| Crystal | Symmetry | System | Method | Remark | Result | measured |
|---|---|---|---|---|---|---|
| rhombohedral Cl6Li2Pt(0001) | R-3 | - | HSE06, with the vacuum from r2SCAN+rVV10 | - | ionization energy (HSE06) 8.54 eV; E_vac − E_CBM (HSE06, most stable face) 4.97 eV | - |
| rhombohedral F6GaTl(01-12) | R-3 | - | HSE06, with the vacuum from r2SCAN+rVV10 | - | ionization energy (HSE06) 12.06 eV; E_vac − E_C (HSE06) 7.31 eV | - |
| tetragonal GeHg2S4(001) | I-4 | - | HSE06, with the vacuum from r2SCAN+rVV10 | - | ionization energy (HSE06) 6.47 eV; E_vac − E_CBM (HSE06, most stable face) 4.46 eV | - |
| monoclinic O5SeY2(001) | P21/m | - | HSE06, with the vacuum from r2SCAN+rVV10 | - | ionization energy (HSE06) 6.99 eV; E_vac − E_C (HSE06) 1.33 eV | - |
| trigonal CdO6Sb2(10-11) | P-31m | - | HSE06, with the vacuum from r2SCAN+rVV10 | - | ionization energy (HSE06) 9.03 eV; E_vac − E_CBM (HSE06, most stable face) 5.78 eV | - |
| rhombohedral Br6Ca2Hg(0001) | R-3 | against: CdTe | HSE06, with the vacuum from r2SCAN+rVV10 | - | ionization energy (HSE06) 7.96 eV; E_vac − E_C (HSE06) 4.56 eV | - |
| chalcopyrite As2CdSi(110) | I-42d | - | HSE06, with the vacuum from r2SCAN+rVV10 | - | ionization energy (HSE06) 5.30 eV; E_vac − E_CBM (HSE06, most stable face) 3.60 eV | As2CdSi (chalcopyrite, I-42d): electron affinity 3.85 eV |
| monoclinic BiO2Tl(010) | C2/c | - | HSE06, with the vacuum from r2SCAN+rVV10 | - | ionization energy (HSE06) 4.71 eV; E_vac − E_CBM (HSE06, most stable face) 2.95 eV | - |
| 2H-LiNbS2(0001) | P63/mmc | against: TiO2 | HSE06, with the vacuum from r2SCAN+rVV10 | - | ionization energy (HSE06) 2.10 eV; E_vac − E_C (HSE06) 0.85 eV | - |
| orthorhombic Cl2FNbO(100) | Cmc21 | - | HSE06, with the vacuum from r2SCAN+rVV10 | - | ionization energy (HSE06) 9.01 eV; E_vac − E_C (HSE06) 6.21 eV | - |
| rhombohedral O2ScTl(10-11) | R-3m | - | HSE06, with the vacuum from r2SCAN | - | ionization energy (HSE06) 5.00 eV; E_vac − E_C (HSE06) 3.54 eV | - |
| rhombohedral O3PbSn(0001) | R-3 | - | HSE06, with the vacuum from r2SCAN+rVV10 | - | ionization energy (HSE06) 5.53 eV; E_vac − E_C (HSE06) 1.41 eV | - |
| calcite-type BO3Sc(10-14) | - | - | HSE06, with the vacuum from r2SCAN | - | ionization energy (HSE06) 8.43 eV; E_vac − E_C (HSE06) 2.13 eV | - |
| trigonal O6TeThZn(11-20) | P312 | - | HSE06, with the vacuum from r2SCAN+rVV10 | - | ionization energy (HSE06) 8.33 eV; E_vac − E_C (HSE06) 3.57 eV | - |
| trigonal BiITe(11-20) | P3m1 | - | HSE06, with the vacuum from r2SCAN+rVV10 | - | ionization energy (HSE06) 5.79 eV; E_vac − E_CBM (HSE06, most stable face) 4.06 eV | - |
| Li2PbF6 | P-31m | (0001) surface | HSE06, with the vacuum from r2SCAN+rVV10 | - | ionization energy (HSE06) 11.23 eV; E_vac − E_C (HSE06) 5.95 eV | - |
| tetragonal NdTe4Tl(001) | P4/nbm | against: water | HSE06, as a correction to r2SCAN+rVV10 | 4f levels left out | ionization energy (HSE06) 3.71 eV; E_vac − E_C (HSE06) 3.13 eV | - |
| Na5AuO2Se | P4/mmm | (100) surface | HSE06, with the vacuum from r2SCAN+rVV10 | - | ionization energy (HSE06) 4.58 eV; E_vac − E_C (HSE06) 1.80 eV | - |
| trigonal O2Sc2Se(01-11) | P-3m1 | - | HSE06, with the vacuum from r2SCAN | - | ionization energy (HSE06) 5.29 eV; E_vac − E_C (HSE06) 3.18 eV | - |
| trigonal Bi2CaO6(0001) | P-31m | - | HSE06, with the vacuum from r2SCAN+rVV10 | - | ionization energy (HSE06) 7.27 eV; E_vac − E_CBM (HSE06, most stable face) 4.61 eV | - |
| ilmenite O3SnZn(0001) | - | - | HSE06, with the vacuum from r2SCAN+rVV10 | - | ionization energy (HSE06) 7.85 eV; E_vac − E_CBM (HSE06, most stable face) 4.45 eV | - |
| orthorhombic BrSeTl3(001) | Pnma | - | HSE06, with the vacuum from r2SCAN+rVV10 | - | ionization energy (HSE06) 4.17 eV; E_vac − E_CBM (HSE06, most stable face) 3.04 eV | - |
| OsSi4P4 | P1 | (001) surface | HSE06, with the vacuum from r2SCAN+rVV10 | - | ionization energy (HSE06) 5.86 eV; E_vac − E_C (HSE06) 3.76 eV | - |
| monoclinic Nb2O14Se2W(001) | C2 | - | HSE06, with the vacuum from r2SCAN+rVV10 | - | ionization energy (HSE06) 9.59 eV; E_vac − E_CBM (HSE06, most stable face) 5.29 eV | - |
| NaPbIO6 | P312 | (0001) surface | HSE06, with the vacuum from r2SCAN+rVV10 | - | ionization energy (HSE06) 7.58 eV; E_vac − E_CBM (HSE06, most stable face) 4.37 eV | - |
| chalcopyrite ZnSiP2 | I-42d | (101) surface | HSE06, with the vacuum from r2SCAN+rVV10 | - | ionization energy (HSE06) 5.41 eV; E_vac − E_C (HSE06) 3.44 eV | - |
| triclinic Se4Tl2Zn(110) | P1 | - | HSE06, with the vacuum from r2SCAN+rVV10 | - | ionization energy (HSE06) 5.13 eV; E_vac − E_CBM (HSE06, most stable face) 3.90 eV | - |
| rhombohedral CuNSeTh(0001) | R-3m | - | HSE06, with the vacuum from r2SCAN+rVV10 | - | ionization energy (HSE06) 5.39 eV; E_vac − E_C (HSE06) 3.59 eV | - |
| trigonal GaS2ScSe(0001) | P-3m1 | - | HSE06, with the vacuum from r2SCAN+rVV10 | - | ionization energy (HSE06) 7.92 eV; E_vac − E_C (HSE06) 5.84 eV | - |
| monoclinic F8SbTl(001) | P21 | - | HSE06, with the vacuum from r2SCAN+rVV10 | - | ionization energy (HSE06) 12.13 eV; E_vac − E_C (HSE06) 8.23 eV | - |
| orthorhombic Cl2Hg(210) | Pnma | - | HSE06, with the vacuum from r2SCAN+rVV10 | - | ionization energy (HSE06) 8.57 eV; E_vac − E_CBM (HSE06, most stable face) 4.31 eV | - |
| defect chalcopyrite Al2CdTe4(100) | - | - | HSE06, as a correction to r2SCAN+rVV10 | - | ionization energy (HSE06) 6.39 eV | - |